Computed values

VMoC in I-4m2, (100) surface, 4.2 Å film / LDA / electronic DOS in a window of about ±0.2 eV centered on the Fermi energy: 0.990 states/eV per atom
Ti5C2N3 in Immm, No. 71 / PBE / electronic DOS in a window of about ±0.2 eV centered on the Fermi energy: 0.372 states/eV per atom
CoRuSi2(100) in P21, No. 4, 4.6 Å thick / PBE / electronic DOS in a window of about ±0.2 eV centered on the Fermi energy: 0.940 states/eV per atom / spin polarization near EF: -18.62 % / maximum spin magnetic moment on a single atom: 0.229 μB
NiZrSi2(100) in Pmn21, No. 31, 3.9 Å thick / LDA / electronic DOS in a window of about ±0.2 eV centered on the Fermi energy: 0.445 states/eV per atom
GaTiSb(100) in Fdd2, No. 43, 3.9 Å thick / rev-vdW-DF2 / electronic DOS in a window of about ±0.2 eV centered on the Fermi energy: 0.645 states/eV per atom
Al2CuTi(100) in Imm2, No. 44, 4.1 Å thick / PBE / electronic DOS in a window of about ±0.2 eV centered on the Fermi energy: 1.213 states/eV per atom
Si2CGe(11-20) in P3m1, No. 156, 5.1 Å thick / PBEsol / electronic DOS in a window of about ±0.2 eV centered on the Fermi energy: 0.430 states/eV per atom
Na2CoRuO4 in C2/m, (010) surface, 6.1 Å film / PBEsol (remark: doubtful) / electronic DOS in a window of about ±0.2 eV centered on the Fermi energy: 0.509 states/eV per atom